Computed values

formula; space group; theory; remark; E_form [eV/atom]
Au2S3; Fdd2; SevenNet-0 (machine-learned potential); -; 0.05
PbGe; R-3m; r2SCAN meta-GGA; doubtful: it includes the strain energy of another functional's geometry; 0.22
In3GaN4; P3m1; SevenNet-l3i5 (machine-learned potential); -; -0.04
HfNbTi2O8; Cmm2; DFT (PBEsol); -; -3.07
Ba3Ti4Cr2O15; C2; PBE+U; -; -3.13
Hf2CN; Pm; optB86b-vdW; doubtful: it includes the strain energy of another functional's geometry; -1.59
CdZn4O5; Imm2; MACE-MPA-0 (machine-learned potential); -; -1.47
PbZrO3; I4/m; DFT (PBEsol); -; -2.50